Calculated properties

Li4MgN3H3 (space group Imm2, #44) by r2SCAN shifted to the HSE06 gap => direct absorption edge (α = 1 μm⁻¹) 4.10 eV, calculated optical absorption onset relative to Eg 0.04 eV, direct absorption edge (α = 10 μm⁻¹) 5.23 eV, α_dir(589 nm) 0.00 per μm, photovoltaic efficiency limit of a 0.5 μm film from direct optical transitions 0.0 %
CrO3 (space group P21/c) by r2SCAN+rVV10 shifted to the HSE06 gap => direct absorption edge (α = 1 μm⁻¹) 3.21 eV, calculated optical absorption onset relative to Eg 0.07 eV, direct absorption edge (α = 10 μm⁻¹) 3.77 eV, α_dir(589 nm) 0.00 per μm, photovoltaic efficiency limit of a 0.5 μm film from direct optical transitions 2.7 %
Y2(CN2)3 (space group C2/m) by r2SCAN shifted to the HSE06 gap => direct absorption edge (α = 1 μm⁻¹) 3.78 eV, calculated optical absorption onset relative to Eg 0.21 eV, direct absorption edge (α = 10 μm⁻¹) 4.93 eV, α_dir(589 nm) 0.00 per μm, photovoltaic efficiency limit of a 0.5 μm film from direct optical transitions 0.3 %
Ag2SO3 (silver sulphite) (space group P2_1/c, #14) by r2SCAN shifted to the HSE06 gap => direct absorption edge (α = 1 μm⁻¹) 3.55 eV, calculated optical absorption onset relative to Eg 0.04 eV, direct absorption edge (α = 10 μm⁻¹) 3.88 eV, α_dir(589 nm) 0.00 per μm, photovoltaic efficiency limit of a 0.5 μm film from direct optical transitions 1.0 %
ZnFeF5 (space group P21/c) by r2SCAN+U shifted to the HSE06 gap => direct absorption edge (α = 1 μm⁻¹) 4.90 eV, calculated optical absorption onset relative to Eg 0.05 eV, direct absorption edge (α = 10 μm⁻¹) 5.94 eV, α_dir(589 nm) 0.00 per μm, photovoltaic efficiency limit of a 0.5 μm film from direct optical transitions 0.0 %
Li2(SH)(SeH) (space group Pmc2_1, #26) by r2SCAN shifted to the HSE06 gap => direct absorption edge (α = 1 μm⁻¹) 4.61 eV, calculated optical absorption onset relative to Eg 0.46 eV, direct absorption edge (α = 10 μm⁻¹) 6.13 eV, α_dir(589 nm) 0.00 per μm, photovoltaic efficiency limit of a 0.5 μm film from direct optical transitions 0.0 %
Cs2KMn2Cl7 (space group I4/mmm, #139) by r2SCAN+U+rVV10 shifted to the HSE06 gap => direct absorption edge (α = 1 μm⁻¹) 5.61 eV, calculated optical absorption onset relative to Eg 0.15 eV, direct absorption edge (α = 10 μm⁻¹) 5.75 eV, α_dir(589 nm) 0.00 per μm, photovoltaic efficiency limit of a 0.5 μm film from direct optical transitions 0.0 %
Na6CaO4 (space group P6_3mc, #186) by r2SCAN shifted to the HSE06 gap => direct absorption edge (α = 1 μm⁻¹) 3.77 eV, calculated optical absorption onset relative to Eg 0.16 eV, direct absorption edge (α = 10 μm⁻¹) 4.22 eV, α_dir(589 nm) 0.00 per μm, photovoltaic efficiency limit of a 0.5 μm film from direct optical transitions 0.3 %